Calculated properties

1. ordered LaSb<sub>0.5</sub>As<sub>0.25</sub>P<sub>0.25</sub> (#10): r2SCAN+rVV10 stiffness coefficient c<sub>11</sub> 112 GPa, stiffness coefficient c<sub>12</sub> 34.9 GPa, stiffness coefficient c<sub>13</sub> 47.4 GPa, stiffness coefficient c<sub>22</sub> 112 GPa, stiffness coefficient c<sub>23</sub> 47.6 GPa, stiffness coefficient c<sub>33</sub> 102 GPa